Computed values

NaCrV$_{2}$O$_{7}$ [C2]; r2SCAN+U; formation energy -2.38 eV per atom
Mg$_{2}$Ir$_{5}$GeB$_{2}$ [P4/mbm]; r2SCAN meta-GGA; formation energy -0.55 eV per atom
Sr$_{2}$Ca$_{2}$Pt$_{3}$ [R$\bar{3}$m]; r2SCAN meta-GGA; formation energy -0.84 eV per atom
Fr$_{3}$AuI$_{6}$ [Immm]; r2SCAN+rVV10; formation energy -1.07 eV per atom